First-principles data

r2SCAN run on O_i near the a-ZrO2/a-Al2O3 interface, 4.3 Å deep in a-ZrO2 from interface 1, 1 O + 2 Zr bonded in charge state +2, 3 Zr bonded in charge state -2 (remark: one site in one model; the glass itself may hold the carrier; includes a wider rearrangement of the stack; the defect moves or rebonds away from this site; its depth differs with its charge; the same calculation in HSE06 missed its lab check) finished: E_t − E_v (+2/0), a-ZrO2 = 0.25 eV
r2SCAN run on oxygen vacancy (V_O) close to the interface between amorphous ZrO2 and amorphous SiO2, z = 0.3 Å into a-SiO2 (z = 0 at interface 2), bonding neighbors: 1 Si, 2 Zr (remark: one site in one model; one charge is only metastable; includes a wider rearrangement of the stack; the same calculation in HSE06 missed its lab check) finished: E_t − E_v (+2/+1), a-ZrO2 = 4.52 eV